Calculated properties

* SiH2(CH3)2* on W(110): rev-vdW-DF2 (remark: this method missed its lab check on binding energies) adsorption Gibbs free energy ΔG_ads(T, p) at T = 200 °C and p = 10 Pa, harmonic approximation -1.09 eV, adsorption Gibbs free energy ΔG_ads(T, p) at T = 300 °C and p = 10 Pa, harmonic approximation -0.83 eV, adsorption Gibbs free energy ΔG_ads(T, p) at T = 400 °C and p = 10 Pa, harmonic approximation -0.57 eV
* Ni2Si (Pnma), Ar interstitial defect, Ar_Si plus the displaced Si atom, 1 bar Ar atmosphere, compound formation excluded: PBEsol on rescaled r²SCAN geometries (remark: not checked against measurements; the whole cell distorts with the interstitial, so it may depend much on the cell's size; the small cell strains the interstitial, raising its energy) log10 of the argon solubility (atoms per host atom) at 100 °C -153.9, log10 of the argon solubility (atoms per host atom) at 400 °C -88.4, log10 of the argon solubility (atoms per host atom) at 800 °C -57.9
* IrAl (CsCl prototype), Σ5 (310)[001] symmetric tilt GB, Sn on Al site, site of lowest segregation energy, one solute atom per 0.85 nm²: r²SCAN shortest Sn-Ir distance from the solute 2.76 angstrom, shortest Sn-Al distance from the solute 3.05 angstrom, Sn solute charge from Bader analysis 0.89 e, V_Voronoi of the Sn solute 16.8 Å3
* tetragonal SrTiO3 (I4/mcm), Ag substitutional on Ti, total magnetization (μB): 2 for q = -1, 1 for q = -2: HISS (remark: depends on the cell's size; may include a distortion of the host itself; such values missed their lab check) vertical PL energy, conduction band electron captured by the defect at q = -1 1.07 eV, Franck-Condon photoionization energy for electron release from charge -2 3.34 eV, vertical emission energy for radiative hole capture at charge state -2 0.72 eV, optical ionization energy (vertical) for hole detrapping from charge -1 2.99 eV